According to r2SCAN, ZrWSn2Se4S4 in C2/m has an atomic volume of 25.4 Å^3/atom.
According to rev-vdW-DF2, BAs in P6_3/mmc has a heat of formation of 0.42 eV atom⁻¹.
At the PBEsol level, Mg3Cd2O5 in Immm (+1% biaxial strain in the (001) plane) shows a me* of 0.25 m_e.
At the PW91 level, Sr2CaWO6 in Pmmn (remark: doubtful: it includes the strain energy of another functional's geometry) shows a relative total energy (P21/c phase taken as zero) of 65.53 meV per atom.
At the EAM (force field) level, TiCoCu2 in P4mm (remark: doubtful: it relaxed to a cell whose proportions differ from the given one's by over 8%) shows a lowest ω_opt(Γ) (< 0 if imaginary) of 172.5 cm⁻¹.
At the GLLB-SC level, Sn3SiS4Se4 in P-3m1 shows a hole effective mass mh* harmonically averaged over directions of 0.549 m_e.
At the PBEsol level, Fe5Co2Ni3 in P4/mmm (+3.38% shear strain between [001] and [110]) shows a mean nearest-neighbour distance of 2.435 Å, a shortest Co–neighbor distance in the first coordination shell of 2.423 Å and a distance from Co to its farthest first-shell neighbor of 2.541 Å.
According to SevenNet-l3i5 (machine-learned potential), K3NaCr2O8 in P-3m1 (-3% uniaxial strain along [0001]) has a strain energy per atom of 2.923 meV per atom and a uniaxial stress (tension positive) of -1.950 GPa.